Compound  Symmetry  Case  Functional  Remark  Result
reaction Al(C2H5)3* + RuCl2(CO)3* → Al(C2H5)3Cl* + RuCl(CO)3* on the Al/Ru-terminated RuAl(110) surface  -  -  r2SCAN+rVV10//rev-vdW-DF2  the same calculation in rev-vdW-DF2 missed its lab check; the barrier may be too low, as DFT didn't follow the whole path; the slab's lower magnetic state isn't used  activation energy relative to the separately adsorbed reactants 1.23 eV
elementary step SiH3Cl* → SiH3* + Cl* on RuSi(110) (CsCl structure, Ru/Si termination) precovered with 7.2 Cl nm⁻²  -  in-plane cell area 0.97 nm²  harmonic transition-state theory on r2SCAN+rVV10//rev-vdW-DF2  the same calculation in rev-vdW-DF2 missed its lab check on clean surfaces' barriers; the saddle has no imaginary mode on a rigid slab; the surface itself rearranges; the layer rearranges into a higher form than its reference, and a lower one may exist  log10 of the backward rate constant in site⁻¹ s⁻¹ at 300 °C and unit coverages 6.5; log10 of the probability of reaction per impinging gas molecule at 300 °C, provided the layer does not block it -6.3
clean Si(100) surface with the p(2×2) buckled-dimer reconstruction  -  one impact of a neutral 25 eV F atom, at normal incidence, aiming point 0.1 Å from the highest Si atom, line of incidence 0.10 Å from surface Si and 1.82 Å from Si at a depth of 1.4 Å, substrate at 0 K, depths relative to the highest substrate atom, positive into the substrate  r2SCAN molecular dynamics  the pseudopotentials make the closest collision's repulsion too low; one trajectory, not a mean  potential energy change at 0.6 fs -0.95 eV; potential energy change at 4.4 fs -1.67 eV; potential energy change at 8.2 fs -3.58 eV; potential energy change at 11.8 fs -4.09 eV; potential energy change at 21.2 fs -3.08 eV; potential energy change at 39.8 fs 8.24 eV
amorphous In-Ga-Zn oxide (In:Ga:Zn = 10:1:1)  -  O atom (bonded to 3 In at 2.14 to 2.21 Å), defect-free, quenched sample 7  r2SCAN  such values missed their lab check; a learned potential made the glass  nuclear quadrupole coupling constant C_Q of ¹⁷O 2.38 MHz; EFG asymmetry parameter η 0.12
non-crystalline In-Zn oxide of metal composition In:Zn = 1:3  -  O atom (bonded to 3 In; to 4 In without the defect; 2.80 Å from the defect) at an O vacancy holding one H (charge +1; as H on metal; the missing O was bonded to 2 In and 2 Zn; nearest metals Zn at 1.9 Å, Zn at 2.2 Å, In at 2.4 Å, In at 2.4 Å and Zn at 3.1 Å)  LAK on r2SCAN geometries  such values missed their lab check; a learned potential made the glass  nuclear quadrupole coupling constant C_Q of ¹⁷O 4.09 MHz
non-crystalline Ru30Al45C25  -  from a melt-quench simulation  r2SCAN on PBEsol geometries  some light atoms bonded to each other; not fully relaxed; a learned potential made the glass  electronic DOS N(ε_F) per atom 0.30 states/(eV atom)
cubic InP  #216  substitutional Ag impurity at the In site (AgIn), μ_tot(q = -1) = 1 μB, μ_tot(q = -2) = 0 μB  r2SCAN  this method missed its lab check  charge-state transition level (−/2−) referenced to the VBM 0.53 eV; charge-state transition level (−/2−) under the CBM 0.50 eV
the reaction HCOOH* + Br* → HCOO* + HBr* on Mo(111)  -  -  harmonic transition-state theory on rev-vdW-DF2  this method missed its lab check on barriers; the path's real top is probably higher; only an estimate, as no saddle converged  log10 of the forward rate constant in s⁻¹ at 200 °C, per site at unit coverages -1.4; log10 of the forward rate constant in s⁻¹ at 300 °C, per site at unit coverages 1.3; log10 of the forward rate constant in s⁻¹ at 400 °C, per site at unit coverages 3.1; log10 of the backward rate constant in site⁻¹ s⁻¹ at 300 °C and unit coverages 12.6
the reaction CH2CC* → CH2* + C2* on Al-terminated Ni2Al3(10-11)  -  -  harmonic transition-state theory on r2SCAN+rVV10//rev-vdW-DF2  the same calculation in rev-vdW-DF2 missed its lab check on barriers  lg(k_fwd/s⁻¹) at 200 °C 0.0; lg(k_fwd/s⁻¹) at 300 °C 2.3; lg(k_fwd/s⁻¹) at 400 °C 3.9; log10 of the backward rate constant in site⁻¹ s⁻¹ at 300 °C and unit coverages 4.3
first intermediate in the aqueous cleavage of the Si-Si bond of Si(OH)3-Si(OH)3 (a cluster model of silicon) by HF2⁻  -  3 further explicit waters, etchant at 1 mol/L, associative path; at this point: adduct  ωB97M-V/SMD//B3LYP-D4  -  Si-Si Wiberg bond order (bond to the leaving group) 0.79; IAO charge on the central Si atom 1.44 e; leaving-silicon IAO charge 1.44 e; new-bond Si–F Wiberg index 0.36
N(CH3)2/η2-CuAl(001) (Al/Cu-terminated, b < c < a setting)  -  in-plane cell area 1.23 nm²  r2SCAN+rVV10//rev-vdW-DF2  not checked against measurements; the surface itself rearranges  E_f/adsorbate (mean) at 2.4 per nm², gas references CH4, NH3 and H2 1.04 eV; E_f/adsorbate (mean) at 3.2 per nm², gas references CH4, NH3 and H2 1.13 eV; E_f/adsorbate (mean) at 4.1 per nm², gas references CH4, NH3 and H2 1.22 eV; E_f/adsorbate (mean) at 4.9 per nm², gas references CH4, NH3 and H2 1.29 eV
β-Ga2O3  #12  Ca–Sn complex (CaGa–SnGa), charge +1, spin 1/2, on the Ga site with 6 O at a mean 2.00 Å and the Ga site with 6 O at a mean 2.00 Å, about C1 symmetry, nucleus: Ga with 6 O at 1.94 to 2.08 Å, 4.38 Å from the atom with the most spin  PBEsol on HSE06 geometries  -  C_Q(⁶⁹Ga) 11.0 MHz; spin density integrated over the atom's Voronoi cell 0.000 electrons
sapphire (Al2O3)  -  Zn–H complex (Zn_Al–H_i), μ_tot(q = 0) = 0 μB, μ_tot(q = -1) = 1 μB, q = 0 in a metastable atomic configuration  r2SCAN  one charge is never the lowest (negative U); one vibration describes it poorly; from an extrapolated curve; such barriers missed their lab check, and real ones can be far lower  ΔE_b for electron capture, q = 0 (classical, from potential energy curves along the configuration coordinate) 0.48 eV; Marcus barrier for conduction-band electron capture by the 0 charge state 0.23 eV
cubic diamond (C)  -  substitutional Au impurity (AuC), μ_tot(q = -1) = 2 μB, μ_tot(q = -2) = 1 μB  HSE06  such values missed their lab check  E_rel (q = -1, from the q = -2 geometry) 0.15 eV; S (q = -1, from the q = -2 geometry) 5.2; energy of the effective phonon mode at charge -1, 1D configuration coordinate for the -1/-2 transition 28 meV; E_rel (q = -2, from the q = -1 geometry) 0.14 eV; S (q = -2, from the q = -1 geometry) 4.8; energy of the effective phonon mode at charge -2, 1D configuration coordinate for the -1/-2 transition 30 meV
a-In–Ga–Zn–O with cation ratio In:Ga:Zn = 2:3:1  -  Ga atom (bonded to 4 O; 2.79 Å from the defect) at interstitial H (charge -1; as a hydroxyl; nearest metals Ga at 2.4 Å, Ga at 2.8 Å, Zn at 2.8 Å, In at 2.9 Å and In at 3.1 Å)  r2SCAN  not checked against measurements; a learned potential made the glass; it may ionize in a larger cell; metals trap two of the electrons, and in HSE06 such forms are almost never as stable as charge +1; includes a lasting rearrangement of the glass; without the cell's charged background, about 0.2 eV higher per unit of positive charge; with the core hole its sign may differ  initial-state ΔBE(Ga 1s) vs. the Ga mean in the defect-free film -0.42 eV; Ga 1s binding energy shift without final-state effects, relative to the same atom in the absence of the defect 0.24 eV
germanium (100)-(2×1) surface with one OH group and one hydrogen atom per dimer and the groups lined up on one side of the row  -  band of the torsion of CH3 bonded to C (mixed with the skeletal bend at N bonded to two C and Hf; skeletal bend at Hf bonded to three N and O; one mode per cell) at the reacting site after the step O-H* + Hf(NEtMe)4 → O-Hf(NEtMe)3* + HNEtMe, in-plane cell area of 1.3 nm²  r2SCAN+rVV10  the product may have lower forms  contribution of the assigned motion to the band 43 %
short-circuited Mo(110)/wurtzite Al0.67Sc0.33N(0001)/Mo(110) capacitor  -  8 cation planes thick, ordered alloy with zigzag chains of the rarer cation, bcc Mo strained to fit the film, abrupt single-domain model, with Al in place of the metal of the electrode's first plane at its top interface, polarized toward the top interface, planes counted from the interface that the polarization points away from  r2SCAN+rVV10  not checked against measurements; an electrode reconstructed  out-of-plane polar cation–anion displacement in cation layer 7 0.50 Å; out-of-plane polar cation–anion displacement in cation layer 8 0.55 Å
SiH2I2* ⟶ SiH2I* + I* on a 8.9 nm⁻² Cl-precovered, Si-terminated IrSi(011) surface (b < a < c)  -  in-plane cell area 1.57 nm²  harmonic transition-state theory on optB88-vdW//rev-vdW-DF2  the same calculation in rev-vdW-DF2 missed its lab check on clean surfaces' barriers; any barrier to entering the layer is left out; DFT didn't follow the whole path  log10 of the probability of reaction per impinging gas molecule at 300 °C, provided the layer does not block it -8.8
tetragonal IrO2  #136  He in an interstitial position (He_i), helium pressure of 1 bar, provided no compound is formed  r2SCAN  not checked against measurements  base-10 logarithm of the solid solubility of helium at 100 °C in atoms per matrix atom -35.0; base-10 logarithm of the solid solubility of helium at 400 °C in atoms per matrix atom -22.2; base-10 logarithm of the solid solubility of helium at 800 °C in atoms per matrix atom -16.3
tetragonal SrTiO3  I4/mcm  La on Sr's site next to a vacancy of Ti, charge -3, atom: Ti with 6 O at 1.78 to 2.05 Å, 3.9 Å from the defect  r2SCAN ΔSCF  such values missed their lab check, which had only other elements  Ti 2p core-level shift (CLS) referenced to the ideal bulk crystal -0.43 eV; initial-state term of ΔE_B(Ti 2p) (defective minus perfect crystal) -0.64 eV; final-state contribution to the Ti 2p core-level shift relative to the perfect crystal 0.21 eV
otherwise hydrogen-covered 4H-SiC(0001)  -  reaction Si2H6(g) → SiH3* + SiH3* (dissociative adsorption) at two neighbouring top atoms (bare Si and bare Si), A = 0.98 nm² per surface cell  ωB97M-V//r2SCAN+rVV10  not checked against measurements; its electronic state is in doubt  product energy referenced to the separated reactants -3.36 eV
gaseous ScPhCl2  -  name: dichloro(phenyl)scandium  ωB97M-V//ωB97X-D3(BJ)  -  E(cation, rearranged minimum) − E(cation, neutral geometry) -1.50 eV; E(anion, rearranged minimum) − E(anion, neutral geometry) -0.54 eV
bare NiSi(010), in the setting Pnma, whose b is the shortest axis  -  surface Ni atom (bonded to 4 Si, and to N and Ta of the adsorbate; 0.4 Å above the adsorbate-free surface's top heavy atom) beside reacted Ta(NMe2)5 (split into C8H24N4Ta (on Ni and Si) and C2H6N (on Ni and Si)), coverage 0.44 per nm²  PBEsol ΔSCF on r2SCAN+rVV10 geometries  its lab check passed, but had no case like this; the thin slab distorts; the surface is metastable, as it has a lower form; its calibration, in a metal, may not carry over; other products may be lower  Ni 2p3/2 binding energy (referenced to the Fermi level, calibrated to one measured line) 853.13 eV
a-In–Ga–Zn–O with cation ratio In:Ga:Zn = 1:1:2  -  In atom (bonded to 6 O; 3.63 Å from the defect) at an O vacancy holding one H (charge +1; as H on metal; the missing O was bonded to 1 Ga and 2 Zn; nearest metals Ga at 1.9 Å, Zn at 1.9 Å, Zn at 2.5 Å, Ga at 3.3 Å and Zn at 3.4 Å)  r2SCAN  such values missed their lab check, which had only other elements; a learned potential made the glass  C_Q(¹¹⁵In) -123 MHz; EFG asymmetry parameter η 0.76
aniline adsorbed on bare zinc-blende ZnS(110)  -  molecular adsorption, coverage 0.82 nm⁻²  r2SCAN+rVV10  this method missed its lab check  adsorption energy E_ads (negative = exothermic) -1.32 eV
reaction Cu(hfac)(vtms)(g) + 8/3 NH3(g) → Cu(s) + vtms(g) + 3/2 C2H2(g) + 2 CO(g) + 4/3 N2(g) + 6 HF(g)  -  hfac: hexafluoroacetylacetonate, vtms: vinyltrimethylsilane, SiC5H12  r2SCAN+rVV10//rev-vdW-DF2  this method missed its lab check, putting depositions too far uphill  ZPE-uncorrected reaction energy (electronic energies only) 5.60 eV; ΔG_rxn (200 °C, each gas at 1 bar) -1.16 eV; ΔG_rxn (300 °C, each gas at 1 bar) -2.43 eV; ΔG_rxn (400 °C, each gas at 1 bar) -3.69 eV
a-In–Ga–Zn–O with cation ratio In:Ga:Zn = 1:4:1  -  In atom (with a share of the trapped electrons; neighbours O at 2.11, 2.30, 2.44 and 2.55 Å; nearest metal Ga at 2.75 Å; 3.47 Å from the defect) at interstitial H (charge -1; as a hydroxyl; nearest metals Ga at 2.5 Å, Zn at 2.7 Å, In at 2.7 Å, Ga at 3.0 Å and In at 3.0 Å)  r2SCAN  a learned potential made the glass; it may ionize in a larger cell; metals trap two of the electrons, and in HSE06 such forms are almost never as stable as charge +1; includes a lasting rearrangement of the glass  s-electron gain inside the atomic sphere vs. the same atom with no defect 0.30
one carbon atom introduced into the amorphous Ir45Ta55 structure  -  averaged over supercells, no ZPE correction  RPBE on rescaled r2SCAN geometries  not checked against measurements; a learned potential made the glass  E_sol per atom at the most stable site, diamond reference -1.36 eV
reaction IrCp(CO)2* → Ir(CO)2* + (Cp)* on Ir(111) precovered with 3.7 NH per nm²  -  in-plane cell area 1.61 nm²  RPBE//rev-vdW-DF2  the layer has a lower arrangement that the search missed; the search may have missed a lower arrangement of the layer  transition-state level on the energy profile, with the gas-phase reactant as zero -0.19 eV; transition-state destabilisation relative to the clean surface, both energies referenced to the gas (positive = less stable) 0.74 eV
monoclinic HfO2  #14  F–Ti complex (FO–TiHf), charge 0, spin 1/2, on the O site with 3 Hf at a mean 2.08 Å, about C1 symmetry, nucleus: O with 1 Ti at 2.00 Å and 2 Hf at 2.04 to 2.11 Å, 2.0 Å from the atom with the most spin  DD-PBE0 on HSE06 geometries  -  isotropic hyperfine parameter a for ¹⁷O 4.50 MHz; ¹⁷O anisotropic HFCC A_aniso (A∥ = A_iso + 2A_aniso) -1.12 MHz; ¹⁷O NQCC -0.98 MHz; spin density integrated over the atom's Voronoi cell 0.006 electrons
Al2MgO4 spinel  -  substitutional Be impurity at the Mg site (BeMg)  r2SCAN  -  d_min(Be–O), q = +1 1.63 Å; Δr(Be) from the lattice site, q = +1 0.53 Å
non-crystalline In-Ga oxide of metal composition In:Ga = 1:2  -  O atom (bonded to 1 In and 2 Ga; 3.18 Å from the defect) at an O vacancy (charge 0; the missing O was bonded to 2 In and 1 Ga; nearest metals Ga at 1.4 Å, In at 2.1 Å, In at 2.5 Å, Ga at 2.9 Å and Ga at 3.3 Å)  r2SCAN  such values missed their lab check; a learned potential made the glass; the sign means little, as η is near 1  nuclear quadrupole coupling constant C_Q of ¹⁷O 4.62 MHz; EFG asymmetry parameter η 0.98